Simulation summary

GeInLa3 (#69), Zn_In center, substitution level 1/6 / r2SCAN / lattice constant a: 7.383 Å / lattice constant b: 9.624 Å / lattice constant c: 16.71 Å / mean distance from the doped site to its nearest neighbour: 2.752 Å / change in volume per atom: -1.026 %
C2Mo3N3Ta2 (#156), Cr_Mo center (site 1 of 3), substitution level 1/12 / r2SCAN / lattice constant a: 2.914 Å / lattice constant c: 14.17 Å / mean distance from the doped site to its 6 nearest neighbours: 2.145 Å / change in volume per atom: -0.876 %
stannite Cu2CdGeSe4 (I-42m), Mg substituting for Cu, 1 in 8 / r2SCAN / lattice constant a: 5.819 Å / lattice constant c: 11.20 Å / mean distance from the doped site to its 4 nearest neighbours: 2.568 Å / change in volume per atom: 2.642 %
NiOZr3 (#63) / r2SCAN / lattice constant a: 3.336 Å / lattice constant b: 10.94 Å / lattice constant c: 8.790 Å
La8As4PSe3 (R-3m) / r2SCAN / lattice constant a: 8.698 Å / lattice constant c: 21.27 Å
CaMgY2Au4 (R-3m), Ti substituting for Ca, 1 in 4 / r2SCAN / lattice constant a: 4.950 Å / lattice constant c: 24.29 Å / mean distance from the doped site to its 8 nearest neighbours: 2.811 Å / change in volume per atom: -1.174 %
AuBiIn4Ni6 (#187), Cd_In center (site 2 of 3), substitution level 1/12 / r2SCAN / lattice constant a: 5.221 Å / lattice constant c: 8.685 Å / mean distance from the doped site to its 6 nearest neighbours: 2.639 Å / change in volume per atom: -0.066 %
BeTe4Zn3 (#121), P_Te center, substitution level 1/16 / r2SCAN / lattice constant a: 5.936 Å / lattice constant c: 11.95 Å / mean distance from the doped site to its 4 nearest neighbours: 2.284 Å / change in volume per atom: -2.399 %
CZTSe (#121), Mg_Sn center, substitution level 1/5 / r2SCAN / lattice constant a: 5.670 Å / lattice constant c: 11.42 Å / mean distance from the doped site to its 4 nearest neighbours: 2.554 Å / change in volume per atom: -0.668 %
ScBiS3 (P21/m), P substituting for S (next to 3 Bi), 1 in 24 / HSE06 / lattice constant a: 6.386 Å / lattice constant b: 3.833 Å / lattice constant c: 11.35 Å / mean distance from the doped site to its 3 nearest neighbours: 2.841 Å / change in volume per atom: 0.752 %
BiMg2O6Y (#146) / r2SCAN / lattice constant a: 5.406 Å / lattice constant c: 14.45 Å
NaSSeY (#160), P_Se center, substitution level 1/7 / r2SCAN / lattice constant a: 4.036 Å / lattice constant c: 20.45 Å / mean distance from the doped site to its 6 nearest neighbours: 2.893 Å / change in volume per atom: -0.228 %
Al10Ba7 (#166) / r2SCAN / lattice constant a: 6.057 Å / lattice constant c: 49.40 Å
Au2BiRb4Sb (#38), Cd_Au center, substitution level 1/8 / r2SCAN / lattice constant a: 6.868 Å / lattice constant b: 11.11 Å / lattice constant c: 8.182 Å / mean distance from the doped site to its 2 nearest neighbours: 2.850 Å / change in volume per atom: 0.313 %
MgScTaO5 (Amm2) / HSE06 / lattice constant a: 10.24 Å / lattice constant b: 3.871 Å / lattice constant c: 10.16 Å
sulvanite-type copper vanadium telluride (#215), W_V center, substitution level 1/4 / r2SCAN / lattice constant a: 5.907 Å / mean distance from the doped site to its 4 nearest neighbours: 2.601 Å / change in volume per atom: 0.107 %
Co6Nb5Ta2 (#166) / r2SCAN / lattice constant a: 4.934 Å / lattice constant c: 26.07 Å / density: 10.70 g/cm³ / mean distance to the nearest neighbour: 2.542 Å / shortest distance between two atoms: 2.410 Å
AgAu7Sb2Sn2 (#12), Ge_Sn center, substitution level 1/8 / PBEsol / lattice constant a: 5.701 Å / lattice constant b: 5.707 Å / lattice constant c: 16.43 Å / mean distance from the doped site to its 5 nearest neighbours: 2.574 Å / change in volume per atom: -0.676 %
LaAg3Sb2 (P-3m1) / r2SCAN / lattice constant a: 4.685 Å / lattice constant c: 7.551 Å
C2Hf2N5Ti5 (#2) / r2SCAN / lattice constant a: 3.096 Å / lattice constant b: 6.887 Å / lattice constant c: 7.530 Å
V2W (#12) / PBEsol / lattice constant a: 4.365 Å / lattice constant b: 3.041 Å / lattice constant c: 6.651 Å / density: 11.37 g/cm³ / mean distance to the nearest neighbour: 2.544 Å / mean distance from W to its 14 nearest neighbours: 2.823 Å
Cd7S6Se (P1) / r2SCAN / lattice constant a: 4.182 Å / lattice constant b: 9.344 Å / lattice constant c: 10.24 Å
hexagonal potassium bismuthide (#194), Te_Bi center, substitution level 1/6 / r2SCAN / lattice constant a: 6.181 Å / lattice constant c: 11.04 Å / mean distance from the doped site to its 11 nearest neighbours: 3.889 Å / change in volume per atom: 1.043 %
Ga4Al2P3As3 (P-4m2), Si substituting for Ga (site 1 of 2), 1 in 16 / r2SCAN / lattice constant a: 3.947 Å / lattice constant c: 16.54 Å / mean distance from the doped site to its 4 nearest neighbours: 2.338 Å / change in volume per atom: -0.309 %
N2Si (#205), B_Si center, substitution level 1/16 / r2SCAN / lattice constant a: 4.426 Å / mean distance from the doped site to its 6 nearest neighbours: 1.857 Å / change in volume per atom: -0.960 %
Al10Ge2O19 (#36), N_O center (site 15 of 15), substitution level 1/38 / HSE06 / lattice constant a: 5.870 Å / lattice constant b: 30.62 Å / lattice constant c: 7.758 Å / mean distance from the doped site to its 3 nearest neighbours: 1.885 Å / change in volume per atom: 0.602 %
B2Rh5Sc2V (#127), Mo_V center, substitution level 1/4 / r2SCAN / lattice constant a: 9.311 Å / lattice constant c: 3.077 Å / mean distance from the doped site to its 8 nearest neighbours: 2.638 Å / change in volume per atom: 0.650 %
Li2Mg2BiAs (P-4m2), Cu substituting for Mg, 1 in 8 / r2SCAN / lattice constant a: 4.466 Å / lattice constant c: 6.591 Å / mean distance from the doped site to its 10 nearest neighbours: 2.973 Å / change in volume per atom: -2.493 %
Ca3MgN (#221) / r2SCAN / lattice constant a: 5.000 Å
Ir2Y (#194) / r2SCAN / lattice constant a: 5.332 Å / lattice constant c: 8.679 Å
GeHf2Sb (#194) / r2SCAN / lattice constant a: 3.933 Å / lattice constant c: 13.14 Å
Ti3Fe2Zn (P4/mmm) / r2SCAN / lattice constant a: 2.965 Å / lattice constant c: 9.226 Å / density: 6.566 g/cm³ / mean distance to the nearest neighbour: 2.573 Å / mean distance from Fe to its 8 nearest neighbours: 2.555 Å